DFT results

According to HSE06, Pb2I3Br in P-3m1 (on the lattice of Ba2I3Br) has an average distance from each atom to its closest neighbor of 3.352 Å and a mean distance d_avg of the 11 nearest atoms from the Pb site of 3.804 Å.
According to HSE06, Sb4N6Se in Pnnm has a calculated density of 4.548 g/cm^3, an average distance from each atom to its closest neighbor of 1.991 Å, a cell parameter a of 6.877 Å, a unit-cell parameter b of 8.499 Å, a c-axis lattice parameter of 8.122 Å and a mean distance d_avg of the 2 nearest atoms from the Se site of 2.508 Å.
At the LDA level, Mg2AgAlTe4 in I-42m shows a computed lowest direct band-gap energy E_dir of 1.544 eV.
According to HSE06, Sr5N2Se2 in C2/m (-1.5% biaxial strain in the (001) plane) has a V/N of 26 A^3/atom.